Calculations on the reaction CH3NCH* → CH3NC* + H* on Ru(0001) with RPBE//rev-vdW-DF2 (remark: not checked against measurements) yield an energy of reaction with all species adsorbed separately of 0.01 eV.